First-principles data

rev-vdW-DF2 run on titanium disulfide (#12) finished: calculated VBM–CBM gap = 0.0 eV [measured: TiS2 (C6 (CdI2 type), P-3m1): optical gap = 0.7 eV (298 K, near-stoichiometric, slightly Ti-rich)]
r²SCAN run on NbIrGa5 (P4/mmm), on the lattice of ZrIrGa5 finished: DOS within ~0.2 eV of EF = 0.463 states/eV per atom
r²SCAN run on Ge2SeTe (P4/mmm) finished: average volume per atom = 24 Å^3/atom
HSE run on monoclinic WO3 (P21/c), +4.5% shear strain between [010] and [001] finished: effective mass of electrons = 0.43 m_0 [measured: unstrained WO3 (P21/c): electron mass = 0.9 m_e (298 K, approximate value)]
rVV10 run on ReMoTiS6 (#156), at 1 GPa finished: DOS within ~0.2 eV of EF = 0.450 states/eV per atom, spin polarization around the Fermi energy = 30.87 %, largest atomic spin magnetic moment = 0.310 μB
r²SCAN run on AlAu5 (#59) finished: average volume per atom = 17 Å^3/atom
GGA-PBEsol run on Al3GaAs4 (#160), -3% biaxial strain in the (0001) plane, other dimensions held (remark: without LO-TO splitting) finished: highest Γ-point phonon frequency = 400 cm^-1
HSE run on Na4K2I5Cl (C2/m) finished: average volume per atom = 36 Å^3/atom
LDA run on Bi5SiS4 (I4/m) finished: DOS within ~0.2 eV of EF = 0.587 states/eV per atom
rVV10 run on PtTiS2Se2 (#164) finished: bulk modulus B = 44 GPa
HSE run on NpNa5O6 (#12), +2.25% biaxial strain in the (100) plane, other dimensions held (remark: doubtful) finished: hole effective mass (harmonic mean over directions) = 3.369 m_0
r²SCAN run on GaMn2AgTe4 (#121), on the lattice of AgCd2GaTe4 finished: net spin moment = 1.2 μB per atom
HISS run on CsCl-type RuV finished: calculated VBM–CBM gap = 0.0 eV [measured: band gap = 0 eV (CsCl type, a metal, no gap)]
r²SCAN run on CaPt2Au4 (I4/mmm), -1.2% uniaxial strain along [110] finished: cell length a = 6.865 Å, lattice parameter c = 5.487 Å, D_calc = 15.65 g/cm^3, average nearest-neighbor distance = 2.783 Å, smallest first-neighbour distance of platinum = 2.744 Å, longest Pt–neighbour distance in the first coordination sphere = 2.843 Å
HSE run on TiSc2SrO6 (#123), on the lattice of SrSc2HfO6 finished: calculated minimum direct energy gap = 1.181 eV
r²SCAN run on TaNiGe (Imm2) finished: D_calc = 12.29 g/cm^3, average nearest-neighbor distance = 2.422 Å, cell length a = 3.855 Å, b-axis length = 6.351 Å, lattice parameter c = 6.891 Å, minimum distance from Ni to any other atom = 2.278 Å
rVV10 run on GeCl3F3Si (#12), at 4 GPa finished: hole effective mass (harmonic mean over directions) = 1.271 m_0
r²SCAN run on Cs6OS2 (P-3m1), at 0.5 GPa finished: average volume per atom = 36 Å^3/atom
r²SCAN run on Hg2BeTe3 (#36) finished: photon energy at which the absorption coefficient reaches 10 μm⁻¹ = 1.966 eV, reflectance (589 nm) = 38.31 %, real part of the complex refractive index at 589 nm = 4.129, real part of the complex refractive index at 193 nm = 1.535, k at 193 nm = 2.250
WC run on Hg2CdMgSe4 (#156), P3m1 order with 30% unlike pairs (remark: doubtful: it includes the strain energy of another functional's geometry) finished: E_rel (reference: P3m1 ordering, 20% unlike pairs) = 1.172 meV per atom
RPA@r2SCAN run on RuAg (#166) (remark: doubtful: it includes the strain energy of another functional's geometry) finished: energy relative to the P4/mmm phase = -103.7 meV per atom
GGA-PBEsol run on Cs2SeI6 (#225) finished: bulk modulus B = 12 GPa
r²SCAN run on AgW2 (#69) finished: DOS within ~0.2 eV of EF = 0.663 states/eV per atom, Fermi-surface average of vF = 5.336 10⁵ m/s
HSE run on Li2Si3O7 (Pbcm), +1.6% uniaxial strain along [100] finished: calculated minimum direct energy gap = 7.209 eV, ΔE vs. the undeformed cell = 0.849 meV per atom, uniaxial stress (tension positive) = 1.413 GPa